Computed values

Compound & Space group & System & Functional & Remark & Result \\
\hline
AuMg$_{7}$ & Fm-3m & Li$_\text{Mg}$ (next to 12 Mg), 1 of 56 replaced & DFT-LDA & doubtful & N(E) within ~0.4 eV of E$_{F}$ 0.483 states/eV per atom \\
AgAl$_{2}$Cu$_{2}$Pt$_{3}$ & Pmmm & Al$_\text{Cu}^{0}$, 32 atoms per supercell & HISS & - & N(E) within ~0.4 eV of E$_{F}$ 0.189 states/eV per atom \\
CsCl-type RuTi & - & Ni$_\text{Ti}$, 1 of 16 replaced & r2SCAN meta-GGA & - & N(E) within ~0.4 eV of E$_{F}$ 0.356 states/eV per atom; spin polarization near E$_{F}$ -20.73 %; total spin moment per cell 2.198 μ_B; largest local magnetic moment (spin contribution) 1.056 μ_B \\
Co$_{4}$Ge$_{2}$Si$_{2}$Zr$_{3}$ & Immm & V$_\text{Zr}^{0}$ (12-fold site), 33 atoms per supercell & r2SCAN meta-GGA & - & N(E) within ~0.4 eV of E$_{F}$ 0.728 states/eV per atom \\
MoTa$_{7}$ & P2/m & Ti$_\text{Ta}$ (site 2 of 4), 1 of 28 replaced & rev-vdW-DF2 & - & N(E) within ~0.4 eV of E$_{F}$ 1.241 states/eV per atom \\
CuSiSr$_{2}$ & R3m & V$_\text{Si}^{0}$, 28 atoms per supercell & DFT (PBEsol) & - & N(E) within ~0.4 eV of E$_{F}$ 0.705 states/eV per atom \\
La2Pt3Ga4Al & P-4m2 & Ba substituting for La, 1 in 8 & DFT (PBEsol) & - & N(E) within ~0.4 eV of E$_{F}$ 0.567 states/eV per atom \\
MgSn$_{2}$ & P-62m & - & SG4 & - & N(E) within ~0.4 eV of E$_{F}$ 0.526 states/eV per atom \\
Al$_{4}$Cu$_{3}$Ru & P4/mmm & In$_\text{Al}$, 1 of 16 replaced & HSE06 hybrid DFT & - & N(E) within ~0.4 eV of E$_{F}$ 0.280 states/eV per atom \\
AlCo$_{4}$Ti$_{3}$ & P4/mmm & Pb$_\text{Al}$, 1 of 4 replaced & r2SCAN+rVV10 & - & N(E) within ~0.4 eV of E$_{F}$ 0.388 states/eV per atom; spin polarization near E$_{F}$ 83.07 %; total spin moment per cell 12.81 μ_B; largest local magnetic moment (spin contribution) 1.236 μ_B \\
ordered PtSe$_{1.5}$Te$_{0.5}$ & P3m1 & V$_\text{Pt}^{0}$ (site 2 of 4), 36 atoms per supercell & OFR2 & - & N(E) within ~0.4 eV of E$_{F}$ 0.334 states/eV per atom \\
PdRu$_{3}$Sc$_{4}$ & P4/mmm & V$_\text{Pd}^{0}$, 32 atoms per supercell & HSE06 hybrid DFT & - & N(E) within ~0.4 eV of E$_{F}$ 0.407 states/eV per atom \\
BMg$_{2}$Pd$_{2}$Pt$_{4}$ & I4/mmm & - & TASK & - & N(E) within ~0.4 eV of E$_{F}$ 0.445 states/eV per atom \\
Ag$_{2}$BaSb$_{2}$ & Cmme & - & HSE06 hybrid DFT & - & N(E) within ~0.4 eV of E$_{F}$ 0.248 states/eV per atom \\
Al$_{4}$Cu$_{3}$Pt$_{2}$ & P2/m & V$_\text{Pt}^{0}$ (site 2 of 2), 36 atoms per supercell & r2SCAN meta-GGA & - & N(E) within ~0.4 eV of E$_{F}$ 0.336 states/eV per atom \\
SnTe$_{4}$Y$_{5}$ & I4/m & Sn$_\text{i}^{0}$, 30 atoms per supercell & r2SCAN meta-GGA & - & N(E) within ~0.4 eV of E$_{F}$ 0.382 states/eV per atom \\
Ba$_{2}$La$_{6}$S$_{3}$Te$_{5}$ & Imm2 & - & DFT (PBEsol) & - & N(E) within ~0.4 eV of E$_{F}$ 0.519 states/eV per atom; formation energy referenced to the Cmmm phases of BaLa$_{3}$Te$_{4}$ and BaLa$_{3}$S$_{4}$ 96.91 meV/atom \\
Ba2MgAg3Sn4 & P-4m2 & neutral Mg-on-Ag antisite (5-fold site), 30-atom cell & DFT (PBEsol) & - & N(E) within ~0.4 eV of E$_{F}$ 0.415 states/eV per atom \\
YTi6Sn4 & R-3m & - & DFT (PBEsol) & - & N(E) within ~0.4 eV of E$_{F}$ 1.202 states/eV per atom; Hill shear modulus 29.63 GPa; Young's modulus (Voigt–Reuss–Hill average) 81.54 GPa; elastic stiffness coefficient c$_{11}$ 172.6 GPa; elastic stiffness coefficient c$_{12}$ 85.93 GPa; elastic stiffness coefficient c$_{13}$ 57.29 GPa \\
B$_{5}$Ga$_{2}$N$_{6}$P & R3m & - & MS-PBEl & - & N(E) within ~0.4 eV of E$_{F}$ 0.032 states/eV per atom \\
AlGa & R-3m & neutral H interstitial, under -1.5% of biaxial strain in the (0001) plane ({111} on the underlying cubic axes), 32-atom cell & HISS & - & N(E) within ~0.4 eV of E$_{F}$ 0.329 states/eV per atom \\
YB6 & Pm-3m & Sb substituting for Y, 1 in 8 & r2SCAN meta-GGA & - & N(E) within ~0.4 eV of E$_{F}$ 0.189 states/eV per atom \\
Mo₃ReS₆Te₂ & Pmm2 & - & HSE06+D3(BJ) & - & N(E) within ~0.4 eV of E$_{F}$ 0.187 states/eV per atom \\
GeScZn$_{2}$ & P4/mmm & - & DFT (PBEsol) & - & N(E) within ~0.4 eV of E$_{F}$ 0.303 states/eV per atom \\